cubic W in Im-3m, N adatom on the (110) surface, stepped (5 4 -1) surface without reconstruction, 11.6 Å terraces, step edges parallel to [1-11], N atoms 8.2 Å apart along the step, each bound at the step to 2 terrace and 1 step-bottom W atoms by GGA-PBEsol -> Δz above the unrelaxed step-edge atoms -1.12 Å, lateral offset from the unrelaxed step edge toward the lower terrace 3.09 Å, minimum N-W distance 1.96 Å
gaseous Cu(hfac)(vtms), name: (hexafluoroacetylacetonato)(vinyltrimethylsilane)copper by binary-encounter-Bethe (BEB) theory on G0W0 levels//ωB97X-D3(BJ) (remark: not checked against measurements) -> ⟨σ_ion v⟩ for Maxwellian electrons at kT_e = 2 eV 5.2e-16 m³/s, ⟨σ_ion v⟩ for Maxwellian electrons at kT_e = 3 eV 4.6e-15 m³/s, ⟨σ_ion v⟩ for Maxwellian electrons at kT_e = 5 eV 3.4e-14 m³/s, ⟨σ_ion v⟩ for Maxwellian electrons at kT_e = 10 eV 2.1e-13 m³/s
amorphous InGaZnO_x (In/Ga/Zn molar ratio 2/1/2), In atom (with a share of the trapped electrons; neighbours O at 2.05, 2.21 and 2.22 Å; nearest metal Zn at 2.71 Å; 3.73 Å from the defect) at interstitial H (charge -1; as a hydroxyl; nearest metals In at 2.7 Å, Zn at 2.7 Å, Zn at 2.7 Å, Ga at 2.9 Å and Zn at 3.0 Å) by r2SCAN meta-GGA (remark: a learned potential made the glass; metals trap two of the electrons, and in HSE06 such forms are almost never as stable as charge +1; includes a lasting rearrangement of the glass) -> n_s(defect) − n_s(no defect) within the same atom's sphere 0.15
Cl-covered Ge(001)-2×1, reaction SiH3(g) + Cl* → SiH3Cl(g) (abstraction by a radical) at a surface Sn atom next to Ge, 2.56 nm² cell by r2SCAN+rVV10 (remark: not checked against measurements) -> overall reaction energy, from separated reactants to separated products -1.24 eV, reaction energy to the adsorbed product state, referenced to the separated reactants, before desorption -1.53 eV, energy required to desorb the gaseous product 0.29 eV